Calculated properties

We ran r2SCAN-L on Pd3Ni3GeSi5 (space group P4mm, #99) and found that its volume per atom is 13.3 A^3/atom. We ran PET-MAD-S 1.6 (machine-learned potential) on SnGeSc4S8 (space group R3m, #160) and found that its volume per atom is 23.2 A^3/atom. When CaPt5 (space group P6/mmm) is calculated with PET-OMat-S (machine-learned potential), the volume per atom is 18.6 A^3/atom. We ran r²SCAN on Ti2Co4GaAl (space group I-4m2, #119) (remark: doubtful) and found that its volume per atom is 12.3 A^3/atom. When La2BiTe (space group Fddd) is calculated with PET-OMat-S (machine-learned potential), the volume per atom is 35.5 A^3/atom. We ran HSE on Nb2Co3Cu (space group R-3m, #166) (under biaxial strain of -1% in the (10-10) plane) and found that its volume per atom is 12.5 A^3/atom. We ran GGA-PBEsol on MnCo2Zn3 (space group Cmmm, #65) (under biaxial strain of +1% in the (001) plane) and found that its volume per atom is 12.1 A^3/atom. We ran GGA-PBEsol on TaIrAgAl (space group F-43m, #216) and found that its volume per atom is 15.6 A^3/atom.